DFT results

formula; space group; system; theory; remark; result
InMe3 adsorbed on bare monoclinic HfO2(001); -; coverage 0.95 per nm², intact; HSE06-D3//r2SCAN+rVV10; "not checked against measurements; the surface is metastable, as it has a lower form"; Ead (negative values indicate attraction to the surface) -1.74 eV
pyridine adsorbed on α-cristobalite SiO2(101) with 4.9 Si-CH3 per nm²; -; coverage 0.61 per nm², intact; r2SCAN+rVV10; not checked against measurements; Ead (negative values indicate attraction to the surface) -0.34 eV
orthorhombic RuScSi; -; r2SCAN structure, axes b < a < c; PBEsol + Boltzmann transport with a constant mean free path; "the same calculation in r2SCAN missed its lab check; so anisotropic that a polycrystal's value can lie far from the mean"; "apparent carrier density 1/(e·abs(⟨RH⟩)) at 295 K 1.59 ×10²² cm⁻³; μ_Hall/ℓ (T = 295 K, MFP ℓ in nm) 2.87 cm²/(V s)"
a single Mn adatom on bare cubic TaN(100), distorted; -; unreacted with the surface; RPBE; "the same calculation in r2SCAN+rVV10 missed its lab check; rests on an intact structure that is metastable against reacting with the surface; a soft, vacancy-free slab, unlike the real crystal"; binding energy relative to the free atom (positive = bound) 1.60 eV
elemental gallium; Cmcm; -; PBEsol; "not checked against measurements; the lattice has imaginary phonons at 295 K in one or more functionals"; "ballistic-limit conductance per cross-sectional area, current crossing the (001) plane 1.26 ×10¹⁵ S/m²; ballistic-limit conductance per cross-sectional area, current crossing the (100) plane 0.974 ×10¹⁵ S/m²; ballistic-limit conductance per cross-sectional area, current crossing the (010) plane 1.02 ×10¹⁵ S/m²; ballistic-limit conductance per cross-sectional area, current crossing the (110) plane 0.990 ×10¹⁵ S/m²; ballistic-limit conductance per cross-sectional area, current crossing the (101) plane 1.15 ×10¹⁵ S/m²; ballistic-limit conductance per cross-sectional area, current crossing the (011) plane 1.20 ×10¹⁵ S/m²"
Ru(0001), with a full layer of H in fcc hollows; -; "F atom (in CHF2; bonded to C; one of 2 alike) of reacted CF2 (turned into CHF2 (with H from the slab, on Ru)), coverage 0.99 per nm²"; RPBE ΔSCF on r2SCAN+rVV10 geometries; "its lab check passed, but had no case like this; other products may be lower"; F 1s XPS peak position on a Fermi-referenced binding-energy scale calibrated with one measured line 685.64 eV
Al3Pt2; P-3m1; -; RPBE; not checked against measurements; "ballistic-limit conductance per cross-sectional area, current crossing the (0001) plane 0.323 ×10¹⁵ S/m²; ballistic-limit conductance per cross-sectional area, current crossing the (10-10) plane 0.474 ×10¹⁵ S/m²; ballistic-limit conductance per cross-sectional area, current crossing the (11-20) plane 0.474 ×10¹⁵ S/m²; ballistic-limit conductance per cross-sectional area, current crossing the (10-11) plane 0.434 ×10¹⁵ S/m²; average Sharvin conductance per unit area over all plane orientations 0.429 ×10¹⁵ S/m²"
rutile tin(IV) oxide; P42/mnm; Ru replacing Sn, in its lowest form at each charge; HSE06; "the supercell may bias an open shell's anisotropy; not checked against measurements"; "change in defect formation energy at -1.5% volumetric strain under hydrostatic deformation, charge state +1, Fermi level at the VBM -105 meV; change in defect formation energy at +1.5% volumetric strain under hydrostatic deformation, charge state +1, Fermi level at the VBM 99 meV; ΔE_form (-2% biaxial strain, (001) plane, q = +1, EF at VBM) -174 meV; ΔE_form (+2% biaxial strain, (001) plane, q = +1, EF at VBM) 125 meV; strain-induced shift in formation energy for charge state q = +1 with EF at the valence band maximum, uniaxial stress along [100], ε = -1% -19 meV; strain-induced shift in formation energy for charge state q = +1 with EF at the valence band maximum, uniaxial stress along [100], ε = +1% 13 meV"
amorphous Si3N4 with 4.3 NH2 and 4.3 NH per nm²; -; "reaction [C5HF6O2]* + Mo(CO)6 → [C5HF6O2]Mo(CO)5* + CO at a full inhibitor layer of hexafluoroacetylacetone (enol) (bound by Hhfac + NH2* → C5HO2F6* + NH3; 1.7 per nm²), 1.16 nm² cell"; rev-vdW-DF2//r2SCAN+rVV10; "not checked against measurements; its edge-sharing tetrahedra may be unusually reactive; one patch of a glass that a learned potential made; the slab has a lower form"; "transition-state energy relative to the separated reactants 1.33 eV; ΔE‡ (from the adsorbed state) 1.69 eV; reaction energy from the separated reactants to the adsorbed products 0.82 eV; overall energy change of reaction from isolated reactants to isolated products 0.95 eV"
the gas-phase abstraction RhH(CO)4 + OH → Rh(CO)4 + H2O; -; -; collision theory for hard spheres 5 Å across; "not checked against measurements; no saddle was found, and the real rate may be far lower"; "base-10 logarithm of an upper limit to the limiting high-pressure rate constant k∞ in cm³ molecule⁻¹ s⁻¹ at 100 °C -9.3; base-10 logarithm of an upper limit to the limiting high-pressure rate constant k∞ in cm³ molecule⁻¹ s⁻¹ at 200 °C -9.2; base-10 logarithm of an upper limit to the limiting high-pressure rate constant k∞ in cm³ molecule⁻¹ s⁻¹ at 300 °C -9.2; base-10 logarithm of an upper limit to the limiting high-pressure rate constant k∞ in cm³ molecule⁻¹ s⁻¹ at 400 °C -9.1"
a-Al2O3 with a surface OH coverage of 7.2 per nm²; -; "bis(ethylbenzene)molybdenum adsorbed on a full inhibitor layer of acetic acid (bound by AcOH + OH* → C2H3O2* + H2O; 5.4 per nm²), less one molecule per cell,, 1.11 nm² cell, gas at 10 Pa"; transition-state theory on rev-vdW-DF2//r2SCAN+rVV10; "not checked against measurements; one patch of a glass that a learned potential made; the reference layer relaxed to a lower form; the slab has a lower form; with estimated vibrations"; log10 θeq of the intact molecule at 250 °C, neglecting reactions -9.9
gas-phase dissociative electron attachment e⁻ + ZrEtCl → ZrCl + C2H5⁻; -; -; PBE0-D3(BJ)//ωB97X-D3(BJ); "not checked against measurements; a ground state's spin is unsure"; thermochemical onset at 0 K 3.28 eV
clean Si(001)-(2×1); -; "reaction SiH3CH3(g) → SiH2CH3* + H* (dissociative adsorption; SiH2CH3 goes to the As atom and H to the Si atom) at the two atoms of one dimer (bare Si and bare As), 2.36 nm² cell"; RPBE//r2SCAN+rVV10; not checked against measurements; "adsorption energy before reaction (negative if bound) -0.04 eV; energy of the product relative to the separated reactants -0.71 eV"
substitutional N at the O site in low-density amorphous InGaZnO4 (ρ = 4.75 g/cm³); -; at an O site originally bonded to Ga at 1.82 Å, In at 2.15 Å, In at 2.16 Å; DD-PBE0; "a learned potential made the glass; not checked against measurements, and a related check on crystals missed; a single hole may be bound too weakly; one site in one model"; "trap depth Ec − Et (+1/0) 2.60 eV; trap depth Ec − Et (0/-1) 1.28 eV; trap level Et − Ev (+1/0) 1.62 eV; trap level Et − Ev (0/-1) 2.94 eV"
TiI4 adsorbed on bare TiSi2(001), Strukturbericht type C54; -; coverage 0.64 per nm², intact; r2SCAN+rVV10; "partly dissociated, with a bond stretched by over 18%; the thin slab distorts; the surface is metastable, as it has a lower form"; "distortion energy of the surface on adsorption 0.43 eV; adsorbate strain energy (distortion/interaction analysis) 3.51 eV; interaction energy of the strained adsorbate and surface in the distortion/interaction analysis -9.34 eV; non-local dispersion part of the adsorption energy -0.86 eV; ΔE_ZPE on adsorption 0.01 eV; largest harmonic wavenumber of the adsorbed species 417 cm-1"
Cl-substituted hydroxylated MgO(111) (13.1 bridging OH/nm² before substitution, 1.1 OH/nm² replaced); -; reaction OH(surface) + HCl(g) → Cl(surface) + H2O(g), 0.92 nm² cell; HSE06//r2SCAN+rVV10; not checked against measurements; mean reaction energy between zero coverage and this coverage -0.41 eV
dicobalt hexacarbonyl tert-butylacetylene adsorbed on Mo(110), with half a layer of O in threefold hollows (2×1); -; coverage 0.55 per nm², reacted: 1 of its O on 2 Mo, 1 of its Co on 2 Mo, rearranged, and in the adsorbate 1 Co-C bond opened and 1 C-C and 1 Co-C bonds formed; r2SCAN+rVV10; "not checked against measurements; other products may be lower"; reactive chemisorption energy, gas-phase reference (negative = exothermic) -1.81 eV
YF3(010) surface; -; reaction Y(CH3)* + 2 F* → Y vacancy + YF2(CH3)(g) at a top Y atom (originally bonded to 8 F), 1.66 nm² cell; r2SCAN+rVV10; not checked against measurements; etch product desorption energy 6.33 eV
β-carborundum; -; O replacing C, 3C polytype, charge +1, spin 1/2, about Td symmetry, nucleus: O with 4 Si at 1.99 to 2.02 Å, part of the defect, 1.99 Å from the atom with the most spin; HSE06; the cell is far too small for this state; "¹⁷O A-tensor eigenvalue of smallest magnitude -117 MHz; oxygen-17 hyperfine interaction tensor eigenvalue with the middle absolute value -117 MHz; ¹⁷O A-tensor eigenvalue of largest magnitude -117 MHz; A_iso^core(¹⁷O) -3.27 MHz"
Ce-doped monoclinic Hf0.5Zr0.5O2 (P21/c) with 12.5% of cation sites substituted; -; clamped to the polar phase's (001) plane at -2% biaxial strain, in its own lowest orientation, one quasi-random Hf14Zr14Ce4O64 cell; r2SCAN+rVV10; "not checked against measurements; the monoclinic phase is strongly distorted"; "smallest pseudocubic lattice constant 4.991 angstrom; intermediate pseudocubic lattice parameter 5.183 angstrom; longest cell edge in the pseudocubic setting 5.448 angstrom"
hexagonal gallium mononitride; -; Fe interstitial, in its lowest form at each charge; HSE06; not checked against measurements; "trap level Et − Ev (+2/+1) 1.79 eV; pressure dependence of the (+2/+1) level above EV, d(ET − EV)/dP -8 meV/GPa; d(EC − ET)/dp, +2/+1 level 46 meV/GPa"
zinc monosulfide; F-43m; antiphase boundary with (110) as its boundary plane, after sliding sideways from the ideal structure; HSE06 on r2SCAN geometries; not checked against measurements; fault energy per unit area 2567 mJ/m²
one added water molecule (whole or as two hydroxyls) in amorphous In-Zn oxide (In:Zn = 5:1); -; at a site beside a void where it rests at charge 0 as two hydroxyls, with O bonded to In at 2.12 Å, In at 2.12 Å, In at 2.19 Å, and O bonded to Zn at 2.13 Å, Zn at 2.15 Å, In at 2.16 Å; HSE06; "a learned potential made the glass; not checked against measurements, and a related check on crystals missed; one site in one model"; energy of the dissociated state (two OH groups) relative to the molecular state -0.51 eV
gas-phase dissociative ionization e⁻ + Ge(OH)(Me-amd) → Ge(OH)⁺ + Me-amd + 2 e⁻; -; Me-amd: N,N'-dimethylacetamidinato; r2SCAN-D4//ωB97X-D3(BJ); not checked against measurements; thermochemical onset at 0 K 10.50 eV
the gas-phase dissociation CH3CHF⁺ → C2H3F⁺ + H; -; parent molecule: 1-fluoroethyl radical; ωB97M-V//ωB97X-D3(BJ); not checked against measurements; D(0 K) 3.86 eV
reaction Rh(Me-amd)* + O* → Rh* + CH3NC(CH3)(O)NCH3* on Rh(111); -; Me-amd: N,N'-dimethylacetamidinate; optB88-vdW//rev-vdW-DF2; "the same calculation in rev-vdW-DF2 missed its lab check; the saddle is only one stage's, and another may be higher; the barrier may be too low, as DFT didn't follow the whole path; DFT didn't follow the whole path; the top lies below the separated reactants or products"; ETS − EIS, with the reactants adsorbed separately as the initial state 0.84 eV
gaseous Sn(SiCl3)Cl3; -; name: trichloro(trichlorosilyl)tin; ωB97M-V//ωB97X-D3(BJ); not checked against measurements; "IE_v 10.62 eV; adiabatic ionization potential 9.89 eV; VEA 0.80 eV; EA (adiabatic) 2.33 eV; VDE of the anion 3.60 eV"
adsorbed PO on Si-terminated TaSi2(10-12); -; -; rev-vdW-DF2; some starts fell apart, so it may be short-lived; "net atoms-in-molecules (AIM) charge of the adsorbate -1.53 e; work function change upon adsorption at one adsorbate per 1.53 nm² 0.01 eV; highest-frequency harmonic mode of the adsorbate 491 cm-1"
Si-terminated ZrSi2(021) slab with B substituted at one Si site 5.3 Å below the surface; -; axes c < a < b; rev-vdW-DF2; this method missed its lab check on pure metals; formation energy of substitutional B at the Si site relative to BH3(g) − 3/2 H2(g) and Si(s) 0.77 eV
free-standing ZrO2 slab (parent phase: monoclinic P21/c, orientation: (100), cation layers: 6); -; with 2 H2O taken up on each face per 28 Å² cell; one-shot HSE06 on r2SCAN+rVV10 orbitals and geometries; "not checked against measurements; sensitive to the arrangement of H; the k-mesh can miss a band edge"; Eea relative to the bulk conduction-band edge (mean of both sides) 2.21 eV
wurtzite GaN with Gd on 33.3% of the cation sites; -; stress-free, one quasi-random Ga32Gd16N48 cell; r2SCAN+rVV10; not checked against measurements; "static dielectric constant in the c-plane, strain-clamped 11.98; static dielectric constant parallel to c at constant strain, ε∥^S 15.00"
gaseous InH2(NHMe); -; name: dihydrido(methylamido)indium; ωB97X-D3(BJ); -; "centre-to-ligand In–H distance 1.709 angstrom; indium–nitrogen distance 2.005 angstrom; bond angle ∠(H–In–H) 130 deg; smallest angle subtended at indium by its hydrogen and nitrogen neighbours 114 deg; maximum H–In–N valence angle 116 deg"